- CdCl2 [Pnnm, No. 58]: r2SCAN+D4, averaged at 300 K mean hole mass 1.60 mₑ
- CaTh2Cu3Si3 [P-6m2, No. 187], (0001)-oriented surface, another cut: r2SCAN meta-GGA work function 2.02 eV